LDA predicts that YNb$_2$V$_4$Sn$_6$ in C222, #21 has a DOS within ~0.4 eV of E$_F$ of 0.633 states/eV per atom.